Zr2TeSe in P21/c, 2 + 2 superlattice / DFT (PBEsol) / mean atomic volume 21.7 Å^3/atom
ZnRuPt3 in P2/m, 1 + 1 superlattice / PBEsol+DMFT / largest long-lived d-shell local moment in the paramagnetic state 0.280 μ_B / largest instantaneous d-shell moment m_inst 1.549 μ_B / quasiparticle mass renormalisation 1.122
CsKCAs₂ in C2/m, 2 + 2 superlattice / AM05 (remark: doubtful) / electron effective mass 1.37 m₀
intermetallic VCrPt₂ in P4/mmm, 2 + 2 superlattice / DFT (PBEsol) / calculated density 15.15 g/cm³ / avg. NN distance rNN 2.650 Å / a-axis length 2.650 Å / lattice parameter c 15.40 Å / average distance from V to its 12 nearest neighbors 2.690 Å / average distance from Cr to its 12 nearest neighbors 2.659 Å
GaAlSeS, nanosheet, two layers, parallel, Se over Se / DFT-LDA (remark: doubtful) / E_vac − E_VBM 5.17 eV
B19 WIr / DFT-LDA (remark: doubtful: it includes the strain energy of another functional's geometry) / ΔHf -0.30 eV per atom
intermetallic Sc₃Pt₂ in P3̄m1 / DFT (PBEsol) / mean atomic volume 19.8 Å^3/atom
ZnGa₂Se₂S₂ in Cmm2, 1 + 1 superlattice / r2SCAN meta-GGA / theoretical band gap 1.76 eV